{"compound": "aqueous conversion of [CrO3(C2H4O2)] (tetrahedral, singlet, ligand bound by 1 carboxyl O, protonated at carboxyl O) to [CrO2(C2H3O2)(OH)] (tetrahedral, singlet, ligand bound by 1 carboxyl O)", "system": "balanced by liquid water; ligand, in any protonation state: acetate", "method": "ωB97M-V/SMD//B3LYP-D4 with no outer waters", "remark": "not checked against measurements", "standard Gibbs energy change at 25 °C [kJ mol⁻¹]": 5.8}
{"compound": "monoclinic HfO2", "space_group": "P21/c", "system": "N on O's site next to interstitial Cu, charge 0, on the O site with 4 Hf at 2.14 to 2.25 Å", "method": "r2SCAN meta-GGA", "remark": "such values missed their lab check, which had only other elements; the frozen core may make Hf's shifts 10 to 20% too large", "Hf 4f XPS binding energy shift from the pristine host (initial-state approximation, one atom 2.2 Å away from the defect center) [eV]": -0.32, "hafnium 4f initial-state core-level shift (CLS) in binding energy with respect to the pristine crystal, for the one atom with the lower value among 2 inequivalent types 2.3 Å from the center of the defect [eV]": -0.25, "initial-state Hf 4f core-level binding energy shift relative to the pristine crystal for an atom 2.3 Å from the defect center (higher value of 2 inequivalent site types at that distance) [eV]": -0.10, "Hf 4f XPS binding energy shift from the pristine host (initial-state approximation, one atom 3.1 Å away from the defect center) [eV]": -0.14, "Hf 4f XPS binding energy shift from the pristine host (initial-state approximation, one atom 3.6 Å away from the defect center) [eV]": 0.14}
{"compound": "Ti2AlN", "space_group": "P63/mmc", "system": "Re on Ti's site", "method": "r2SCAN meta-GGA", "net Bader charge of rhenium [e]": -1.44, "Re magnetic moment [μ_B]": 0, "defect relaxation volume [Å^3]": -3.8, "nearest Re–N separation [angstrom]": 2.16, "nearest Re–Al separation [angstrom]": 2.71}
{"compound": "single Ga interstitial in amorphous SiOₓ, x = 1.75", "system": "charge +3, Fermi level at the gap centre, ⟨lowest-energy site⟩ averaged over the simulation cells", "method": "r2SCAN meta-GGA", "remark": "not checked against measurements; the glass is a bond-switching model", "solution energy with respect to elemental bulk Ga [eV]": 6.89, "dissolution energy with respect to a free Ga atom [eV]": 4.06}
{"compound": "zinc-blende InAs", "space_group": "F-43m", "system": "H on As's site, charge +2, H relaxed off the site, like an interstitial beside a vacancy", "method": "r²SCAN + T-matrix", "remark": "not checked against measurements; the defect's scattering is probably a little low; a charged defect's resonance can depend on the cell's size; the host's gap nearly or wholly closes in this functional", "lowest phonon resonance frequency (sharp or broad resonance) in the scattering phase shifts [THz]": 1.3}
{"compound": "near-interface N_O plus H in an a-HfO2/a-In3GaZn2O8 stack", "system": "0.5 Å from interface 1 on the amorphous In3GaZn2O8 side", "method": "r2SCAN meta-GGA", "remark": "one site in one model; includes a wider rearrangement of the stack; the passivant doesn't stay bonded at the defect; not checked against measurements", "H binding energy at fixed charge state q = +5 (free-atom reference, positive = bound) [eV]": 2.85, "H binding energy at fixed charge state q = +3 (free-atom reference, positive = bound) [eV]": 3.04, "H binding energy at fixed charge state q = +2 (free-atom reference, positive = bound) [eV]": 3.53, "H binding energy with E_F at the valence band edge of a-In3GaZn2O8 (free-atom reference, positive = bound) [eV]": 3.72}
{"compound": "α-cristobalite SiO2(101) with 4.9 single silanols per nm²", "system": "reaction O-H* + SiCl4 + NMe3 → O-SiCl3* + NMe3·HCl (first ligand exchange), 1.63 nm² cell", "method": "HSE06-D3(BJ)//r²SCAN+rVV10", "remark": "not checked against measurements", "E_co-ads (both molecules, before reaction), negative if bound [eV]": -1.42, "E_rxn (non-interacting reactants to non-interacting products) [eV]": -1.22, "reaction energy ΔE at the best site sampled, with reactants and products at infinite separation [eV]": -1.34, "energy change on going from infinitely separated reactants to surface-bound products, before any desorb [eV]": -2.69, "desorption energy E_des of the gaseous product [eV]": 1.46}
{"compound": "m-ZrO2", "system": "Cr_Zr center, charge -1, spin 3/2, about C1 symmetry, nucleus: O with 1 Cr at 2.09 Å and 3 Zr at 2.15 to 2.26 Å, 2.09 Å from the atom with the most spin", "method": "r²SCAN on HSE06 geometries", "remark": "in a test radical the isotropic part was over 25% off the all-electron value", "isotropic part of the ¹⁷O hyperfine tensor [MHz]": 0.75, "axial component of the ¹⁷O hyperfine tensor, (A∥ − A_iso)/2 [MHz]": 0.70}